First-principles data

## CsCu3CdF12 (cesium copper cadmium fluoride) (space group R-3m, no. 166), double counting: following, kelvin: 600
PBEsol+DMFT at 600 K with no U on the anions results
proportion of states on the magnetic ions at the poorer edge of the DMFT band gap, defined as 0 if the gap is absent or set by a broad band: 0.0 %

## MgPdI4 (space group Cm)
r2SCAN+rVV10 results
E_f: -0.67 eV atom⁻¹

## NpH3 (space group P63/mmc)
r2SCAN results
max. atomic moment: 3.04 μ_B
saturation magnetisation μ_0M_s: 0.00 T
FM stabilisation energy against the most favourable competing order: -31 meV per magnetic atom

## CaNiF6 (calcium nickel fluoride) (space group P4_2/m, no. 84), NSP calculation
r2SCAN results
density ρ: 3.24 g/cm³
cohesive energy: 4.17 eV atom⁻¹